Q: What does PBEsol give for the (10-10) face of In6NiMgSr2 (space group P-3m1, #164) (slab thickness = 17.9 Å)?
A: The work function is 3.5 eV.